Calculated properties

Q: What does PET-MAD-S 1.6+D3(BJ) (machine-learned potential) give for GaBN2 (No. 187)?
A: The shear modulus (Hill average) is 19.99 GPa, the Young's modulus (Hill average) is 55.94 GPa, the elastic constant C11 is 390.2 GPa, the elastic constant C12 is 353.7 GPa, the elastic constant C13 is 2.73 GPa and the elastic constant C33 is 17.36 GPa.